Calculated properties

formula	system	functional	Hirshfeld group charge of SiH2 [e]	Hirshfeld group charge of NH [e]	SiH2 group Hirshfeld spin population	NH group Hirshfeld spin population
gaseous SiH2=NH⁺	doublet, cation of: silanimine	ωB97X-D3(BJ)	0.88	0.12	0.12	0.88